When Ca2AsP3N8 (space group P1, triclinic) is calculated with DFT (LDA) (remark: doubtful: it includes the strain energy of another functional's geometry), the energy of formation is -0.9 eV per atom.
We ran MS-PBEl on Ir3Co2Ti3 (space group P-62m, hexagonal) (uniaxial [0001] strain of -3.6%) and found that its calculated band gap is 0.0 eV.
We ran DFT-HSE06 on PtRu5 (space group P-62m, hexagonal) and found that its energy of formation is 0.0 eV per atom.
When BiInS4 (space group P2/c, monoclinic) is calculated with DFT-r2SCAN (remark: doubtful: the gap is so narrow that the bands may be inverted), the mean electron mass is 0.26 electron masses.